First-principles data

| Compound | Space group | Case | Functional | Remark | Result | observed |
|---|---|---|---|---|---|---|
| Zr3Ti2Ir3 | P63/mcm | - | r²SCAN | - | density of states within about 0.4 eV of the Fermi level 0.934 states/eV per atom | - |
| Pd2Ni5 | R-3m | - | GGA-PBEsol | - | lattice constant a 2.579 Å; lattice constant c 43.00 Å | - |
| ScAl2N3 | P3m1 | neutral antisite Sc on the Al sublattice (site 3 of 4), 48 atoms per supercell | HSE | - | computed widest gap near the Fermi level 4.232 eV; computed gap between filled and empty levels 4.232 eV | - |
| LiNbO3-type ZnTiO3 | R3c | Pt dopant on a Zn site, substituted fraction x = 1/8 | HISS+SOC | - | computed widest gap near the Fermi level 3.090 eV; computed gap between filled and empty levels 3.090 eV | undoped ZnTiO3 (R-3): band gap 3.06 eV |
| Cs4F3Br | Pmmm | - | rMS-RPBEl | - | computed band gap 5.53 eV | - |
| ScCo2NiC | P4/mmm | neutral antisite C on the Ni sublattice, 30-atom simulation cell, with respect to the elemental phases | optB88-vdW | doubtful: it includes the strain energy of another functional's geometry | defect formation energy 0.96 eV | - |
| Ta3InB2 | P63/mmc | Mo substituting for Ta (3-fold site), 1 in 18 | vdW-DF3-opt2 | - | density of states within about 0.4 eV of the Fermi level 0.309 states/eV per atom | - |
| Ba3MnSb2O6 | P-3m1 | (10-10)-oriented surface, 15.0 Å slab | LDA | - | net moment 0.34 μB/atom | - |
| L12 TiPt3 | - | Sc dopant on a Pt site, substituted fraction x = 1/24 | GGA-PBEsol | - | density of states within about 0.4 eV of the Fermi level 0.720 states/eV per atom | - |
| CaMgSb2 | Pmmn | - | HSE | doubtful: the gap is so narrow that the bands may be crossed or inverted | computed smallest direct gap 0.756 eV | - |
| Ru2IrCo | P-6m2 | Pt dopant on a Co site, x_Pt = 25% | GGA-PBEsol | - | lattice constant a 2.684 Å; lattice constant c 16.82 Å; mean distance from the doped site to its 12 nearest neighbours 2.711 Å; change in volume per atom 2.142 % | - |
| pyrite-type GeN2 | Pa-3 | Cl substituting for N, 6.25% Cl | MN15 | - | computed widest gap near the Fermi level 4.745 eV; computed gap between filled and empty levels 4.745 eV | - |
| CaInF6 | Fm-3m | (001)-oriented surface, 12.9 Å slab | r2SCAN+D3(BJ) | - | surface energy 0.33 J/m2 | - |
| HfZr3VN5 | I4mm | (110)-oriented surface, 9.0 Å slab | MACE-MPA-0 (machine-learned potential) | not the ground state | surface energy 1.24 J/m2 | - |
| LiSr3IrO6 | R-3c | Co dopant on an Ir site, substituted fraction x = 1/4 | r2SCAN+rVV10 | doubtful: the run may have ended in a false, metastable or unconverged electronic or spin state | substitution energy -0.35 eV | - |
| CeSnBi2 | C2/m | - | r²SCAN | - | density of states within about 0.4 eV of the Fermi level 1.799 states/eV per atom | - |
| La2YBiTe2 | C2 | - | PET-OMAD-S (machine-learned potential) | - | volume 32.0 Å³/atom | - |
| Hf3Zr3S2Se10 | Cm | - | r2SCAN+D3(BJ) | - | volume 24.9 Å³/atom | - |
| RbICl | P-1 | - | rMGGAC | - | computed smallest direct gap 2.784 eV | - |
| Mo6MnTe6 | C2/m | neutral O at an interstitial site, 26 atoms per supercell | HSE | not the ground state | density of states within about 0.4 eV of the Fermi level 0.095 states/eV per atom; spin polarisation near the Fermi level -17.98 %; net spin moment of the cell 9.947 μB; largest spin moment on one atom 4.535 μB | - |
| MgZr2In | I4/mmm | - | GGA-PBEsol | - | energy of formation -0.21 eV/atom | - |
| Ti7V3Si6 | P-62m | Nb dopant on a vanadium site, substituted fraction x = 1/6 | GGA-PBEsol | doubtful | net spin moment of the cell 1.612 μB | - |
| rock-salt InAs | Fm-3m | Hg dopant on an In site, substituted fraction x = 1/16 | r²SCAN | - | density of states within about 0.4 eV of the Fermi level 0.494 states/eV per atom | - |
| YAgAl | P-62m | (10-10)-oriented surface, 18.6 Å slab | HSE | - | computed band gap 0.00 eV | - |
| Ir2PdNi | R-3m | (11-20) surface, 4.0 Å film | GGA-PBEsol | - | work function 4.86 eV | - |
| ZnN6 | C2 | - | SOGGA | - | hole mass (harmonic mean over directions) 1.761 m_e | - |
| Ca9Ag18Cd2Ga16 | Cm | middle one of the dopant pairs | HSE | - | density of states within about 0.4 eV of the Fermi level 0.419 states/eV per atom | - |
| Cd8S3Se3Te2 | Pm | neutral Se vacancy (site 1 of 2), 32 atoms per supercell | HSE | - | computed widest gap near the Fermi level 1.840 eV; computed gap between filled and empty levels 1.840 eV | - |
| NaBaAgSnS4 | I-4 | neutral S vacancy, 32 atoms per supercell | r²SCAN | - | mean outward shift of the defect site's first shell of neighbours -0.160 Å; largest shift of a host atom 0.474 Å | - |
| SrAs | P-6m2 | - | LDA | - | computed gap between filled and empty levels 0.000 eV | - |
| TiNiCu2 | P21/m | - | HSE | - | density of states within about 0.2 eV of the Fermi level 0.363 states/eV per atom | - |
| Bi2PoSe2 | R3m | 2D sheet, 3 ML | rVV10 | - | computed band gap 0.00 eV | - |